Calculated properties

subsurface interstitial O under the Al/Sc-terminated Al3Sc(111) surface, the most weakly bound atom of an adsorbed layer of 10.3 O atoms/nm² (9 per cell), with the others left on the surface, most stable site 2.15 to 4.3 Å deep by rev-vdW-DF2 (remark: the layer reconstructs the surface, and other reconstructions may be lower) → largest O-induced displacement of a host atom (all O atoms in the cell combined) 0.84 angstrom, substrate deformation energy per supercell caused by all its O atoms 1.98 eV
bare β-Si3N4(0001), surface Si atom (bonded to 3 N, and to C of the adsorbate; 0.3 Å below the adsorbate-free surface's top heavy atom) beside intact adsorbed CO, coverage 0.67 per nm² by r2SCAN+rVV10 (remark: the surface is metastable, as it has a lower form) → shortest Si–N bond length 1.62 angstrom, maximum bond distance r$_{max}$(Si–N) 1.87 angstrom, silicon–carbon bond distance to the adsorbate 2.17 angstrom
bare tungsten(110), reaction HfCp(NMe2)3 → Hf(C5H5)(NMe2)2* + NMe2* (HfCp(NMe2)3 = (cyclopentadienyl)tris(dimethylamido)hafnium) at a full inhibitor layer of HCOOH (bound by HCOOH → CHO2* + ½ H2; 7.4 per nm²), slab cell with a surface area of 1.48 nm² by r2SCAN+rVV10 (remark: not checked against measurements; from a constrained structure, not a true saddle; the inhibitors move aside, over an unknown barrier) → apparent barrier (transition state vs. separated reactants) 3.82 eV, reaction barrier from the adsorbed state 4.75 eV, ΔE‡ shift of the TS level by the inhibitor (inhibited − uninhibited, best site on each) 6.78 eV
Si (elemental silicon), substitutional aluminum neighboring substitutional tellurium, charge +1, atom: Al with 3 Si at 2.39 to 2.40 Å and 1 Te at 2.69 Å, part of the defect by PBEsol ΔSCF on r2SCAN geometries (remark: such values missed their lab check, which had only other elements; one k-point can split like atoms by about 0.3 eV) → Al 2p core-level binding energy shift relative to substitutional Al on the Si site in charge state -1 1.23 eV
OH⁺ + Ru(OH)$_{2}$ + 2e⁻ fragmentation channel of gas-phase Ru(OH)$_{3}$ under electron impact by CCSD(T)//ωB97X-D3(BJ) (remark: not checked against measurements; a large triples correction) → 0 K thermochemical limit for the reaction 15.94 eV
amorphous InGaZnO4 of low density (5.24 g/cm³), O atom (of a hydroxyl; neighbours Ga at 1.93 Å (which has 3 O), In at 2.09 Å (5 O), In at 2.62 Å (6 O); H at 1.012 Å; 1.01 Å from the defect) at interstitial H (charge -1; as a hydroxyl; nearest metals Ga at 2.5 Å, In at 2.6 Å, In at 2.8 Å, In at 2.8 Å and In at 3.1 Å) by r2SCAN ΔSCF (remark: a learned potential made the glass; metals trap two of the electrons, and in HSE06 such forms are almost never as stable as charge +1; without the cell's charged background, about 0.2 eV higher per unit of positive charge) → O 1s core-level binding energy shift relative to the O average in the defect-free film 1.14 eV
an isolated pair of neutral Ti and Mo atoms, lowest electronic state found, head-on collision, by centre-of-mass energy by scalar-relativistic Hartree-Fock (remark: not checked against measurements) → closest-approach distance at 10 eV 1.560 angstrom, closest-approach distance at 30 eV 1.285 angstrom, closest-approach distance at 100 eV 1.021 angstrom, closest-approach distance at 300 eV 0.805 angstrom, closest-approach distance at 1000 eV 0.581 angstrom, closest-approach distance at 3000 eV 0.3995 angstrom
gas-phase dissociative electron attachment e⁻ + NEtMe → CH3NCHCH3 + H⁻, parent molecule: ethylmethylaminyl radical by r2SCAN-D4//ωB97X-D3(BJ) (remark: not checked against measurements) → 0 K thermochemical limit for the reaction 0.75 eV
hydroxylated α-Al2O3(0001), with 15.3 bridging OH per nm², adsorbed product of the step O-H* + (O)2MoF4* → (O)3MoF3* + HF (earlier: MoF6 binds at O-H and loses F as HF, then the grafted group loses F as HF to another O-H), coverage 0.73 per nm² by r2SCAN on r2SCAN+rVV10 geometries (remark: the product may have lower forms) → E$_{vac}$(with adsorbate) − E$_{vac}$(without adsorbate) 1.38 eV
amorphous GaZnO_x (Ga/Zn = 2/1), O atom (neighbours Ga at 1.84 Å (which has 4 O), Zn at 1.96 Å (4 O), Zn at 2.05 Å (4 O); 5.2 Å from the defect) at an O vacancy (charge +1; the missing O was bonded to 3 Ga; nearest metals Ga at 1.5 Å, Ga at 2.2 Å, Ga at 2.6 Å, Zn at 3.3 Å and Ga at 3.3 Å) by r2SCAN meta-GGA (remark: not checked against measurements; a learned potential made the glass; this form is never the stable one in HSE06) → ¹⁷O a$_{iso}$ -67.9 MHz, ¹⁷O hyperfine coupling A$_{xx}$ (smallest-magnitude principal value) -56.8 MHz, ¹⁷O hyperfine principal value (intermediate in magnitude) -56.9 MHz, oxygen-17 principal hyperfine parameter A of largest magnitude -90.0 MHz
(Zn, H) co-doped anatase TiO$_{2}$ (1 Zn_Ti + 2 H_i in 8 f.u.), lowest in energy of the arrangements tried, relaxed to σ$_{ij}$ = 0, P1 space group, ideal anatase frame with a ≤ b, one domain, fixed-strain response at 0 K by DFT-LDA (remark: the same calculation in r2SCAN+rVV10 missed its lab check) → average static permittivity ⟨ε$_{s}$⟩ 38.9, a-axis static dielectric constant 48.1, b-axis static k value 46.9, static relative permittivity along the c axis 21.9
hydroxylated monoclinic HfO2(-111), with 2.3 terminal OH and 2.3 bridging OH per nm², C atom (bonded to 3 H and C; 1.9 Å above the adsorbate-free surface's top heavy atom) of intact adsorbed ZnEt2, coverage 0.76 per nm² by PBEsol ΔSCF on r2SCAN+rVV10 geometries (remark: its lab check passed, but had no case like this) → E$_{B}$(C 1s) (adsorbate-free surface E$_{vac}$ = 0, calibrated to one experimental line) 289.19 eV
GaN(10-10), with one F on each top Ga and one H on each top N, etch step *GaF + *N + HF(g) + H2O(g) → *GaF-F + *N-H + H2O(g) (HF splitting its H-F bond over GaF and N, with H2O as the proton's relay), 0.99 nm² cell by r2SCAN+rVV10 (remark: not checked against measurements) → pre-reaction coadsorption energy of both molecules, negative when bound -1.35 eV, ΔE$_{rxn}$ (separated reactants → separated products) 0.14 eV, reaction energy before product desorption, relative to the separated reactants 0.73 eV
the aqueous equilibrium [VO2(H2O)4]⁺ + HF ⇌ [VOF(OH)(H2O)3]⁺ + H2O by ωB97M-V/SMD//B3LYP-D4 with 12 explicit outer waters (remark: not checked against measurements, and ωB97M-V/SMD's mean absolute error on binding constants is 1.8 log units) → log_10 K (25 °C) 0.8, ΔG°_rxn(25 °C) -4.7 kJ/mol
NH$_{2}$⁺ + PH$_{2}$ + 2e⁻ fragmentation channel of gas-phase PH$_{2}$(NH$_{2}$) under electron impact by CCSD(T)//ωB97X-D3(BJ) (remark: not checked against measurements) → 0 K thermochemical limit for the reaction 14.29 eV
CH3C(CH2)CH2 adsorbed on Al-terminated RuAl(100) precovered with 1.9 tmm per nm², 1.07 nm² cell, tmm: trimethylenemethane by RPBE//rev-vdW-DF2 (remark: the same calculation in rev-vdW-DF2 missed its lab check on clean surfaces) → formation energy w.r.t. CH$_{4}$(g) + H$_{2}$(g) 3.84 eV, ΔΔE_ads vs. clean surface (positive = weaker binding) 0.28 eV
the reaction CNC(CH3)(O)NC* → CNC(CH3)NC* + O* on Ni(111) by optB88-vdW//rev-vdW-DF2 (remark: the same calculation in rev-vdW-DF2 missed its lab check) → activation energy from the adsorbed reactant 0.19 eV
amorphous SiO2, one Kr atom, at one cell's lowest site, centred 3.26 Å from the nearest atom of the undisturbed glass, closest contact Kr to O 3.30 Å, at rest by r2SCAN+rVV10 (remark: a learned potential made the glass) → krypton partial charge from Bader analysis 0.02 e, maximum displacement magnitude among the glass matrix atoms 0.07 angstrom, host strain energy 0.00 eV
cubic NiAl (nickel monoaluminide) in Pm-3m, free-standing [100] nanowire (d = 2.14 nm), 88 atoms per unit cell, composition Al$_{44}$Ni$_{44}$, T = 300 K, transport along the wire axis by RPBE on rescaled r2SCAN geometries (remark: not checked against measurements; the k-mesh may miscount a channel) → G$_{ball}$ 39.8 G₀, area-specific ballistic conductance G$_{bal}$/A 0.825 ×10¹⁵ S/m², per-area ballistic conductance ratio (G/A)/(G/A)_bulk 0.855, bulk-normalized conductivity (CRTA, same τ as bulk) 0.542
cubic Au (gold) in Fm-3m, substitutional chromium by DFT (PBEsol) → m$_{loc}$(Cr defect), sign relative to the total moment of the cell 3.53 μB
cubic InSb (indium(III) antimonide) in F-43m, substitutional Ga on the In site at the (111) intrinsic stacking fault, net charge 0 e by r2SCAN (VASP) (remark: not checked against measurements) → segregation energy at the site closest to the fault plane (negative = bound) 0.022 eV, E$_{seg}$ at the most stable site near the fault, negative for binding 0.006 eV, change in the fault energy per 1% of sites (of the In sites, estimated for a dilute random solution) 0.2 mJ/m²
the aqueous equilibrium [Cr(OH)(H2O)4]⁺ ⇌ [Cr(OH)2(H2O)2] + H2O + H⁺ by r2SCAN-D4/SMD//B3LYP-D4 with 12 explicit outer waters (remark: the same calculation in ωB97M-V/SMD missed its lab check; the method's mean absolute error on like measurements is 2.6 log units) → acid dissociation exponent at 25 °C 5.7
gas-phase reaction TiCl(NMe2)3 → Ti(NMe2)3 + Cl by a collision-limit estimate on PBE0-D3(BJ) (remark: not checked against measurements) → upper bound on log10(k∞/s⁻¹) at 200 °C -35.0, upper bound on log10(k∞/s⁻¹) at 300 °C -25.9, upper bound on log10(k∞/s⁻¹) at 400 °C -19.5
4H-carborundum in P6$_{3}$mc, arsenic substitutional on silicon, site 2a, first coordination shell 4 × C, average site–C distance 1.88 Å by HSE06 hybrid DFT (remark: this method missed its lab check) → most positive stable charge state 1 e, lowest stable charge state q 0.00 e
aqueous cleavage of the Si-Si bond of Si(BH3⁻)(SiH3)(OH)-SiH3 (a cluster model of silicon with boron) by F⁻, direct mechanism with no adduct intermediate, 3 additional explicit waters, etchant concentration 1 mol/L by DLPNO-CCSD(T)/CBS//B3LYP-D4 plus ωB97M-V/SMD solvation (remark: this method missed its lab check; continuum solvation is poor at so high a charge) → Gibbs free energy barrier at 25 °C (largest rise from the reactants or any preceding minimum) 89.1 kJ/mol, log10 of the Eyring rate constant per bond (s⁻¹) at 25 °C and 1 M etchant -2.8
adsorbate-free Pt(111), etch step SF6(g) → 3 F (each on 1 Pt) + SF3 (near the surface, with no covalent bond to it), where the SF3 is held as a cation (SF6 breaking its S-F bond), A = 1.07 nm² per surface cell by r2SCAN+rVV10 (remark: a structure isn't fully relaxed; its electronic state is in doubt) → ZPVE correction to the activation barrier from the adsorbed state -0.17 eV, zero-point vibrational energy correction to the TS energy, with separated reactants as the zero of energy -0.17 eV
van der Waals heterostructure of monolayer MoSe$_{2}$ on polar monolayer In$_{2}$S$_{3}$ (α-In$_{2}$Se$_{3}$ structure), cells: 2×2 on √3×√3, twist: 30°, polar layer: strained to match, dipole toward MoSe$_{2}$, fourfold side at the interface by r2SCAN+rVV10 (remark: not checked against measurements) → interlayer binding energy E$_{b}$ 14.60 meV Å⁻², perpendicular distance between facing atomic planes of neighbouring layers 3.450 angstrom, Δn$_{e}$ (polar layer → MoSe$_{2}$) 0.02 ×10¹² cm⁻²
m-HfO$_{2}$ (space group P21/c) with uncompensated oxygen vacancies at 1.56% of oxygen sites, sharing the in-plane lattice of the polar phase's (111) film at +2% biaxial strain, in the orientation where its own energy is lowest, Hf$_{32}$O$_{63}$ computational cell by r2SCAN+rVV10 → Hf effective coordination number 6.6, mean interatomic distance from Hf to its bonded neighbors 2.123 angstrom, O effective coordination number 3.4, mean interatomic distance from O to its bonded neighbors 2.120 angstrom
dissociation of SiF$_{4}$* into SiF$_{3}$* and F* on the Si-terminated (112) surface of tetragonal MoSi$_{2}$ precovered with 14.5 F atoms/nm², lateral cell area: 1.24 nm² by r2SCAN+rVV10//rev-vdW-DF2 (remark: the same calculation in rev-vdW-DF2 missed its lab check on clean surfaces' barriers; the surface itself rearranges; the layer rearranges into a higher form than its reference, and a lower one may exist; an adsorbed state may be short-lived; the layer has a lower arrangement that the search missed; counts from the reactant's rearranged layer; the top may be too high, as its layer is in a higher form than the reactant's; may include a further rebuilding of the surface; only an estimate, as no saddle converged) → reverse activation barrier from the separately adsorbed products 2.31 eV
MoOCl$_{4}$ + H$_{2}$ → MoH(OH)Cl$_{4}$ (addition, gas phase) by ωB97X-D3(BJ) → d(H–H) of the cleaved bond in the product 3.37 angstrom, residual Mayer bond order of the cleaved H-H bond in the product 0.00, Mo–H internuclear separation for the product's new bond 1.62 angstrom, product Mayer bond order for the newly created Mo–H bond 0.83, H–O internuclear separation for the product's new bond 0.98 angstrom, product Mayer bond order for the newly created H–O bond 0.91
a free-standing (112) film of 10 cation layers cut from anatase (I41/amd) TiO2, bare by r2SCAN+rVV10 (remark: not checked against measurements; the k-mesh can miss a band edge) → average ionization potential of the two surfaces 8.16 eV, electron affinity E$_{vac}$ − E$_{C}$ (avg. of both sides) 5.56 eV, computed bandgap (counting any surface states) 2.6 eV
He + Cr system (two neutral atoms in free space), lowest-energy spin-unrestricted solution found by scalar-relativistic r2SCAN → ⟨S²⟩ value at R = 1.2 Å 6.30, ⟨S²⟩ value at R = 1.3 Å 12, ⟨S²⟩ value at R = 1.4 Å 12, ⟨S²⟩ value at R = 1.5 Å 12, ⟨S²⟩ value at R = 1.6 Å 12, ⟨S²⟩ value at R = 1.8 Å 12